Simulation summary

Calculations on Pd_i^× in Pd2SnSe3 (space group P-3, no. 147) (calculated in a cell of 36 atoms) with DFT (LDA) yield a D(E) averaged from about 0.4 eV below to about 0.4 eV above E_F of 0.507 states/eV per atom.